DFT results

With transition-state theory on rev-vdW-DF2//r2SCAN+rVV10, we obtain for MoO2Cl2 adsorbed on pristine Ru(101̄0) (10 Pa gas pressure, 0.92 nm² cell) (remark: this method missed its lab check on desorption; its electronic state is in doubt; r2SCAN+rVV10's magnetism here may be an artefact) a base-10 logarithm of the equilibrium fractional coverage of the intact adsorbate at 250 °C, without reactions of 0.0.
With transition-state theory on r2SCAN+rVV10, we obtain for tetrakis(dimethylamido)hafnium adsorbed on a full inhibitor layer of butylamine (bound by BuNH2 → C4H10N* + ½ H2; 6.1 per nm²), less one molecule per cell, on pristine W(110) (10 Pa gas pressure, 1.48 nm² cell) (remark: not checked against measurements; with estimated vibrations) a base-10 logarithm of the equilibrium fractional coverage of the intact adsorbate at 250 °C, without reactions of -10.0.
Calculations on bis(cyclopentadienyl)ruthenium adsorbed on a full inhibitor layer of butylphosphonic acid (bound by BuPO3H2 → PC4H10O3* + ½ H2; 5.6 per nm²), less one molecule per cell, on bare TiN(100) surface (10 Pa gas pressure, 1.78 nm² cell) with transition-state theory on rev-vdW-DF2//r2SCAN+rVV10 (remark: not checked against measurements; with estimated vibrations) yield a base-10 logarithm of the equilibrium fractional coverage of the intact adsorbate at 250 °C, without reactions of -8.0.
Calculations on trichloro(cyclopentadienyl)hafnium adsorbed on amorphous SiO2 with 4.1 OH per nm² (1.45 nm² cell, gas at 10 Pa) with transition-state theory on r2SCAN+rVV10 (remark: not checked against measurements; one patch of a glass that a learned potential made; the slab has a lower form) yield a base-10 logarithm of the equilibrium fractional coverage of the intact adsorbate at 250 °C, without reactions of -5.2.